First-principles data

## Ag1 F4 Sm1 (#141)
r²SCAN results
energy to give off F2: 4.15 eV per molecule
mass that the first step gives off as F2: 1.7 %

## Ag1 Ca1 F5 (#2)
r²SCAN results
remark: the crystal is unstable
energy to give off F2: 0.55 eV per molecule